DFT results

Within DFT-PBEsol, HgZn3Te4 [Pmm2] is found to have a Debye temperature ΘD from the average sound velocity of 195.5 K.
InGa3P2Sb2 [Pm] was studied in HSEsol, where its Hill-averaged shear modulus GH equals 37.94 GPa, its Young's modulus (Voigt–Reuss–Hill average) equals 95.67 GPa, its isotropic Poisson ratio (VRH) equals 0.261, its empirical Vickers hardness estimate equals 5.729 GPa, its longitudinal sound velocity vl (polycrystalline) equals 4.731 km/s and its transverse wave speed cT in a polycrystalline solid equals 2.691 km/s.
Within DFT-PBEsol, Ba2Nb2O7 [C2/m] (at 4 GPa) is found to have a theoretical energy gap of 3.75 eV.
MgHg3Te4 [P-43m] was studied in DFT-r2SCAN, where its lowest zone-centre optic mode frequency (negative when imaginary) equals 14.27 cm^-1.
ScBiSbInO6 [R3] was studied in DFT-PBEsol, where its ρ equals 6.873 g/cm^3, its average nearest-neighbor distance ⟨dNN⟩ equals 2.076 Å, its unit-cell edge length a equals 5.797 Å, its c equals 14.61 Å, its average distance from Bi to its 6 nearest neighbors equals 2.417 Å and its average distance from Sb to its 6 nearest neighbors equals 2.382 Å.
In3GaN2SbAs [Cm] was studied in DFT-r2SCAN, where its average distance from As to its 4 nearest neighbors equals 2.601 Å and its average distance from Sb to its 4 nearest neighbors equals 2.708 Å.
AgSbSe [Pmn2_1] was studied in r²SCAN-L (remark: doubtful: it includes the strain energy of another functional's geometry), where its heat of formation equals -0.05 eV atom⁻¹.
Hf2PtSe3STe2 [Cm] was studied in rVV10, where its heat of formation equals -0.82 eV atom⁻¹.
Y2SbSe [R-3m] (on the lattice of Sc2SbSe) was studied in DFT-HSE06, where its DOS near EF (about ±0.2 eV) equals 0.290 states/eV per atom and its average Fermi velocity equals 8.007 10⁵ m/s.
CdSe [R3m] (-2% uniaxial strain along [1-100]) was studied in PET-MAD-S 1.6 (machine-learned potential) (remark: without LO-TO splitting), where its maximum zone-center phonon frequency (no LO-TO splitting) equals 199 cm^-1.
Within DFT-r2SCAN, ZnHgTi2O6 [R3] (+2.4% uniaxial strain along [0001], other dimensions held) is found to have a lowest zone-centre optic mode frequency (negative when imaginary) of 83.14 cm^-1, a mean electronic dielectric constant ε∞ of 5.813, a long-wavelength refractive index n∞ averaged over polarisation directions of 2.411 and a birefringence (ne − no) of -0.165.
MoRh3Ga2 [P4/mmm] was studied in DFT-r2SCAN, where its heat of formation equals -0.53 eV atom⁻¹.